Formula & System & Functional & Remark & Result \\
\hline
gas-phase reaction S(OEt)2 → SH(OEt) + MeCHO & - & r2SCAN-D4//PBE0-D3(BJ) & not checked against measurements & ΔH‡_298K for a single step 181.8 kJ mol⁻¹ \\
WO$_{2}$F$_{4}$²⁻ (aq) & octahedral, S = 0 & ωB97M-V/SMD//B3LYP-D4 with no outer waters & - & smallest Wiberg bond order among the W–F bonds 0.41; WBI_max(W–F) 0.57; WBI(W–O$_{oxo}$) 1.58 \\